Computed values

Formula; System; Method; Remark; O K-edge absorption intensity at the top of peak 1 of 4 (as a cross section) [Mb]; O K-edge XAS intensity at the top of peak 2 of 4 (as a cross section) [Mb]; O K-edge absorption cross section at the 3rd of 4 peaks [Mb]; Cross section at the 4th of 4 maxima in the O K-edge XANES [Mb]
a-InGaZnO4 (low density, 5.53 g/cc); O atom (neighbours Ga at 1.82 Å (which has 4 O), Zn at 1.99 Å (4 O), In at 2.10 Å (5 O)), defect-free, quenched sample 2, 1 eV broadening, energy scale calibrated to ZnO's measured peak; r2SCAN with half a core hole; "not checked against measurements; a learned potential made the glass"; 1.03; 0.93; 0.96; 0.52